Simulation summary

We ran rev-vdW-DF2 on chromium thiochloride [Pmmn, #59] (under biaxial strain of +0.5% in the (001) plane) (remark: doubtful: the gap is so narrow that the bands may be inverted) and found that its mean electron effective mass is 0.38 m_e.